Compound	Case	Functional	Remark	Quadrupole coupling C_Q of ¹¹⁵In [MHz]
amorphous indium gallium oxide with an atomic In:Ga ratio of 1:2	In atom (bonded to 5 O; 3.43 Å from the defect) at interstitial H (charge +1; as a hydroxyl; nearest metals Ga at 2.3 Å, Ga at 2.7 Å, In at 2.7 Å, Ga at 2.8 Å and Ga at 2.9 Å)	LAK on r2SCAN geometries	such values missed their lab check, which had only other elements; a learned potential made the glass; includes a lasting rearrangement of the glass	173